Calculated properties

crystal & symmetry & method & result \\
\hline
Sc5Si2Te2 & Cmce & r²SCAN & 3d-projected local density of states at the Fermi level per eV per scandium atom 0.92; 3p-projected local density of states at the Fermi level per eV per silicon atom 0.090; 5s-projected local density of states at the Fermi level per eV per tellurium atom 0.008; 5p-projected local density of states at the Fermi level per eV per tellurium atom 0.048 \\
hexagonal Cs3Nb2Br9 & P6_3/mmc & r2SCAN+rVV10 & average QTAIM charge of Cs 0.85 e; average QTAIM charge of Nb 1.61 e; average QTAIM charge of Br -0.64 e \\
cubic Ra2ScNbO6 & Fm-3m & r²SCAN & computed E_gap 3.22 eV \\
monoclinic SrP5 & P2_1 & r2SCAN shifted to the HSE06 gap & 589 nm refractive index along an indicatrix axis inclined at 49° to a 2.92; index of refraction at 589 nm for light polarized 35° from the c-axis 3.38; nb(589 nm) 4.09 \\
rhombohedral Ca4PtAg2 & R-3m & r²SCAN & density of states at the Fermi level with spin-orbit coupling 0.57 per eV per atom \\
monoclinic Hg3PI3 & Pm & r2SCAN+rVV10 shifted to the HSE06 gap & refractive index extrapolated to infinite wavelength 2.67; electronic contribution to the dielectric constant 7.11; n at 589 nm 3.05; long-wavelength birefringence 0.103; Δn(589 nm) 0.159; threshold energy for direct absorption of 1 per micrometer 1.65 eV \\
AlTaVO6 & P42nm & r2SCAN+U & crystal density 6.48 g cm⁻³ \\
tetragonal Hf2Pt9Ge & P4/mmm & r²SCAN & L* value 80; a* value 1; colour coordinate b* -1; C* 2 \\
tetragonal Rb2SnTe5 & I4/mcm & r2SCAN+rVV10 & electron effective mass mn* (density of states) 0.53 m_e; effective DOS Nc (T = 300 K) 9.7e+18 per cm³; E_CB2 − E_CB1 0.15 eV; effective hole mass 0.86 m_e; m*_DOS,h 1.1 m_e; valence-band effective DOS at room temperature 3e+19 per cm³ \\
monoclinic La2Ru2Sn2N & C2/m & r²SCAN & ε2^inter(0.5 eV) 47; ε2^inter(0.75 eV) 33; ε2^inter(1 eV) 27; ε2^inter(1.25 eV) 22; ε2^inter(1.5 eV) 16; ε2^inter(2 eV) 16 \\
tetragonal CaYMg14 & P4/mmm & r²SCAN & principal EFG component Vzz at the Ca site 0.20 ×10²¹ V/m²; EFG asymmetry parameter η at the Ca site 0.00; magnitude of e²qQ/h at the Ca site 0.200 MHz; highest nuclear quadrupole resonance frequency of calcium 0.043 MHz; principal EFG component Vzz at the Y site 1.77 ×10²¹ V/m²; EFG asymmetry parameter η at the Y site 0.00 \\
Sr2Ge3O8 & P21/c & r²SCAN & average QTAIM atomic volume of Sr 17.9 Å³; average QTAIM atomic volume of Ge 8.1 Å³; average QTAIM atomic volume of O 17.3 Å³ \\